Simulation summary

According to LDA, the (110) surface of NaAlAsI (Fmmm) (8.8 Å thick) (remark: doubtful: it includes the strain energy of another functional's geometry) has a surface energy of 0.36 J/m2.